DFT results

| compound | symmetry | method | result | experimental value |
|---|---|---|---|---|
| tetragonal Al2 Mo5 Ru3 | P4/mmm, no. 123 | DFT (r2SCAN) | volumetric mass density 9.52 g/cc; decomposition energy (negative if stable) 53 meV atom⁻¹; E$_{coh}$ per atom 5.71 eV per atom; DOS at the Fermi level 0.41 per eV per atom | - |
| tetragonal Be1 Se4 Zn3 | P$\bar{4}$m2, no. 115 | DFT (r2SCAN) | volumetric mass density 5.08 g/cc; decomposition energy (negative if stable) 22 meV atom⁻¹; E$_{coh}$ per atom 3.14 eV per atom | - |
| MgGaAlSiN4 | I-4 | DFT (r2SCAN) | volumetric mass density 3.97 g/cc; decomposition energy (negative if stable) 34 meV atom⁻¹; E$_{coh}$ per atom 5.22 eV per atom | - |
| orthorhombic Ba1 Cu1 S2 Sc1 Te1 | Cmcm, no. 63 | DFT (r2SCAN) | volumetric mass density 4.76 g/cc; E$_{coh}$ per atom 4.66 eV per atom | - |
| trigonal Ag1 Mn1 Se2 | P3m1, no. 156 | DFT (r2SCAN) | volumetric mass density 6.12 g/cc; decomposition energy (negative if stable) 36 meV atom⁻¹; E$_{coh}$ per atom 3.29 eV per atom; DOS at the Fermi level 0.40 per eV per atom | - |
| tetragonal Ag3 As4 Cs1 Hg2 Se12 Sn1 | P$\bar{4}$2c, no. 112 | r2SCAN+rVV10 | volumetric mass density 5.70 g/cc; decomposition energy (negative if stable) 0 meV atom⁻¹; E$_{coh}$ per atom 2.92 eV per atom | - |
| BaNiO3 | P63cm, no. 185 | DFT (r2SCAN) | volumetric mass density 6.12 g/cc; decomposition energy (negative if stable) -106 meV atom⁻¹; E$_{coh}$ per atom 5.00 eV per atom | - |
| orthorhombic Be$_{3}$P$_{2}$ (beryllium phosphide) | Pmma, no. 51 | r2SCAN+rVV10 | volumetric mass density 2.24 g/cc; decomposition energy (negative if stable) 73 meV atom⁻¹; E$_{coh}$ per atom 4.01 eV per atom | Be3P2 (α, Ia-3): density 2.25 g/cm³ |
| hexagonal B1 Mg2 N3 Zn1 | P6$_{3}$/mmc, no. 194 | DFT (r2SCAN) | volumetric mass density 3.28 g/cc; decomposition energy (negative if stable) 6 meV atom⁻¹; E$_{coh}$ per atom 4.50 eV per atom | - |
| orthorhombic Al1 Cd1 Sb1 Se1 | Pmn2$_{1}$, no. 31 | r2SCAN+rVV10 | volumetric mass density 4.95 g/cc; decomposition energy (negative if stable) -12 meV atom⁻¹; E$_{coh}$ per atom 3.15 eV per atom | - |
| Fe3Co2Sn | P-3m1 | DFT (r2SCAN) | volumetric mass density 8.74 g/cc; decomposition energy (negative if stable) 133 meV atom⁻¹; E$_{coh}$ per atom 4.46 eV per atom; DOS at the Fermi level 0.40 per eV per atom | - |
| AgGaTe2 | I-42d | DFT (r2SCAN) | volumetric mass density 5.85 g/cc; decomposition energy (negative if stable) -40 meV atom⁻¹; E$_{coh}$ per atom 2.90 eV per atom | density 6.05 g/cm³ (chalcopyrite, X-ray), cohesive energy 2.81 eV per atom (mass spectrometry) |
| rhombohedral Na1 Nb1 O2 | R3m, no. 160 | DFT (r2SCAN) | volumetric mass density 5.59 g/cc; decomposition energy (negative if stable) 27 meV atom⁻¹; E$_{coh}$ per atom 5.74 eV per atom | - |
| rhombohedral Cd4 Ce1 Li1 P7 Sr4 | R3m, no. 160 | DFT (r2SCAN) | volumetric mass density 4.67 g/cc; decomposition energy (negative if stable) 33 meV atom⁻¹; E$_{coh}$ per atom 3.38 eV per atom | - |
| orthorhombic B6 Ti3 V1 | Amm2, no. 38 | DFT (r2SCAN) | volumetric mass density 4.79 g/cc; decomposition energy (negative if stable) 7 meV atom⁻¹; E$_{coh}$ per atom 6.61 eV per atom; DOS at the Fermi level 0.26 per eV per atom | - |
| rhombohedral Pb$_{2}$ScSbO$_{6}$ (lead scandium antimonate) | R3, no. 146 | DFT (r2SCAN) | volumetric mass density 8.35 g/cc; decomposition energy (negative if stable) 20 meV atom⁻¹; E$_{coh}$ per atom 4.96 eV per atom | - |
| triclinic B6 K3 Nb2 O18 Ta1 | P$\bar{1}$, no. 2 | DFT (r2SCAN) | volumetric mass density 3.70 g/cc; decomposition energy (negative if stable) 18 meV atom⁻¹; E$_{coh}$ per atom 6.43 eV per atom | - |
| trigonal Mo1 Zn5 | P$\bar{3}$m1, no. 164 | DFT (r2SCAN) | volumetric mass density 8.27 g/cc; decomposition energy (negative if stable) 54 meV atom⁻¹; E$_{coh}$ per atom 2.15 eV per atom; DOS at the Fermi level 0.43 per eV per atom | - |
| tetragonal Ag1 La1 O1 Te1 | P4/mmm, no. 123 | DFT (r2SCAN) | volumetric mass density 7.12 g/cc; decomposition energy (negative if stable) 26 meV atom⁻¹; E$_{coh}$ per atom 5.06 eV per atom | - |
| rhombohedral Bi2 Ni1 O6 Ti1 | R3, no. 146 | r2SCAN+U | volumetric mass density 8.26 g/cc; decomposition energy (negative if stable) 27 meV atom⁻¹ | - |
| tetragonal Ba1 Ga1 K1 Mg1 S4 | I$\bar{4}$, no. 82 | DFT (r2SCAN) | volumetric mass density 3.23 g/cc; E$_{coh}$ per atom 3.98 eV per atom | - |
| Cs4Hf2OF12 | P1 | r2SCAN+rVV10 | volumetric mass density 5.31 g/cc; decomposition energy (negative if stable) 143 meV atom⁻¹; E$_{coh}$ per atom 5.00 eV per atom | - |
| LiMgPtCd | F-43m | r2SCAN+rVV10 | volumetric mass density 8.55 g/cc; E$_{coh}$ per atom 3.27 eV per atom; DOS at the Fermi level 0.327 per eV per atom | - |
| trigonal Ba6 Bi1 Ir1 Pt1 | P312, no. 149 | r2SCAN+rVV10 | volumetric mass density 5.67 g/cc; E$_{coh}$ per atom 3.81 eV per atom; DOS at the Fermi level 1.058 per eV per atom | - |